At the LAK on r2SCAN geometries level, an O atom (bonded to 2 Ga and 1 Zn; 2.49 Å from the defect) at interstitial H (charge -1; as a hydroxyl; nearest metals Ga at 2.4 Å, Zn at 2.5 Å, Zn at 2.9 Å, Zn at 2.9 Å and Ga at 3.1 Å) in amorphous InGaZnO4 cooled from the melt at 3 K/ps (remark: such values missed their lab check; a learned potential made the glass; metals trap two of the electrons, and in HSE06 such forms are almost never as stable as charge +1) shows a quadrupole coupling C_Q of ¹⁷O of 3.93 MHz.